Q: What does B3LYP-D4/C-PCM give for the fourth intermediate in the aqueous cleavage of the Ge-N bond of GeF3-NHGe(OH)3 (a cluster model of the oxidised surface of a nitride of Ge) by HCl (3 further explicit waters, etchant at 1 mol/L, its parts already together, associative path; at this point: adduct)?
A: The Ge–N(leaving group) distance is 2.093 Å.

Task: estimate the B3LYP-D4/C-PCM result for the fourth transition state in the aqueous cleavage of the Ge-N bond of GeF3-NH2 (a cluster model of the oxidised surface of a nitride of Ge) by water (3 further explicit waters, in pure water, associative path; at this point: Ge-O forms).
Answer: Ge–N(leaving group) distance 1.994 Å, imag. freq. (abs. value) 88 1/cm, Ge···O distance for the bond being formed 3.159 Å and angle θ between the incipient bond and the bond to the leaving group (LG) 91 °